Calculated properties

Crystal & System & Functional & Remark & d$_{NN}$(As–B) at q = +2 [Å] & off-center distance of the As dopant, charge state +2 [Å] \\
\hline
c-boron nitride & arsenic on the nitrogen site (AsN) & r2SCAN meta-GGA & this charge state isn't settled & 1.80 & 0.07 \\